compound; symmetry; system; method; remark; calculated electronic band gap [eV]; measured
Hf2W2SiH5; P4/nmm; -; hybrid DFT (HSE06); -; 0.00; -
Ba2EuTaO6; I4/m; -; DFT (r2SCAN); -; 0.50; -
BeH2; I-42d; -; hybrid DFT (HSE06); -; 5.86; -
LaInBr4; I41/amd; -; hybrid DFT (HSE06); -; 3.16; -
Ba2SrBi2; P-3m1; -; hybrid DFT (HSE06); -; 0.54; -
RbNi3S4; P6/mmm; -; DFT (PBE); -; 0.00; -
BaTeO4; I41/a; -; DFT (r2SCAN); -; 3.42; -
Tl2WO4; Fd-3m; -; hybrid DFT (HSE06); -; 2.54; -
Ba3Dy4O9; R32; -; hybrid DFT (HSE06); 4f levels left out; 4.78; -
LuAgAu2O4; P-1; -; hybrid DFT (HSE06); -; 1.93; -
LiThIr2; Fm-3m; no spin; DFT (r2SCAN); -; 0.00; -
Fe2O(PO4); C2/c; -; PBE0; -; 1.57; -
rhombohedral GeTe; -; -; DFT (r2SCAN); -; 0.58; optical gap 0.5 eV
Ba2PtOsN2; P-3m1; -; hybrid DFT (HSE06); -; 1.70; -
Y5Ir6Ga6; Im-3m; nonmagnetic calculation; DFT (r2SCAN); -; 0.00; -
CaHgZn; P-6m2; -; DFT (r2SCAN); -; 0.00; -
Cs4Pb2Sn7; Imm2; -; DFT (r2SCAN); -; 1.21; -
TiO2; I4132; -; DFT (PBE); -; 3.11; TiO2 (anatase, I41/amd): band gap 3.2 eV (bulk)
C5H10N2Cl2; Pbcn; -; r2SCAN+D4; -; 3.84; -
NaAlSe2; I-42d; -; hybrid DFT (HSE06); -; 3.68; -
PbNiO3; Pnma; -; DFT (r2SCAN); -; 0.00; -
K2Li3AuO4; C2/m; -; hybrid DFT (HSE06); -; 3.95; -
Ba6Bi2AsN; Fm-3m; -; hybrid DFT (HSE06); -; 0.80; -
Na3RhF6; P21/c; -; hybrid DFT (HSE06); -; 4.68; -